compound & symmetry & case & functional & remark & result \\
\hline
orthorhombic Cl2O2Se & Fdd2, no. 43 & 8 GPa & rev-vdW-DF2 & doubtful & hole effective mass (harmonic mean over directions) 2.075 m_e \\
cristobalite-type germanium dioxide & P41212, no. 92 & uniaxial [110] strain of -2.4%, laterally clamped & LDA & - & hole effective mass (harmonic mean over directions) 2.206 m_e; E_strain 1.079 meV/atom; longitudinal stress in uniaxial tension (+) or compression (−) -0.940 GPa \\
orthorhombic ordered CdS0.25Se0.75 & Pmm2, no. 25 & - & LDA & - & hole effective mass (harmonic mean over directions) 0.125 m_e \\
triclinic C9H7P3 & P-1, no. 2 & (001) biaxial strain, ε = +1% & rVV10 & - & hole effective mass (harmonic mean over directions) 1.851 m_e; E_strain 0.108 meV/atom; mean biaxial stress (tension positive) 0.162 GPa \\
orthorhombic Cl2Li5PS4 & Amm2, no. 38 & uniaxial [010] strain of -4.5%, laterally clamped & LDA & - & hole effective mass (harmonic mean over directions) 1.069 m_e \\
monoclinic ordered AlP0.25As0.25Sb0.5 & Cm, no. 8 & uniaxial strain ε = -1.5% along [001] & mBJ & - & hole effective mass (harmonic mean over directions) 0.298 m_e \\
rhombohedral HfPbS3 & R3c, no. 161 & (0001) biaxial strain, ε = -1.6% & PBEsol & - & hole effective mass (harmonic mean over directions) 0.577 m_e; E_strain 5.141 meV/atom; mean biaxial stress (tension positive) -2.165 GPa \\
Sr2GaNbO6 & I4/m & - & mTASK & doubtful & hole effective mass (harmonic mean over directions) 1.423 m_e \\
monoclinic BaCa5O6 & C2/m, no. 12 & +3% (001) biaxial strain, out-of-plane dimension fixed & PBEsol & doubtful & hole effective mass (harmonic mean over directions) 1.309 m_e \\
triclinic C18H16N2S4 & P-1, no. 2 & - & HSE06+D3 & doubtful & hole effective mass (harmonic mean over directions) 5.125 m_e \\
C8H20Cl4Se2Sn & P21/c & - & SG4 & - & hole effective mass (harmonic mean over directions) 3.076 m_e \\
tetragonal carbon dioxide (CO2) & P42/mnm, no. 136 & - & MVS & doubtful & hole effective mass (harmonic mean over directions) 3.101 m_e \\